Simulation summary

MoCrB2 [I-4m2, #119]
functional: r2SCAN meta-GGA
mean Mo Bader volume: 12.3 Å³
mean Cr Bader volume: 9.1 Å³
mean B Bader volume: 8.2 Å³

Rb3P2Cl9 [P-3m1, #164]
functional: HSE06 hybrid DFT
theoretical band-gap energy: 2.54 eV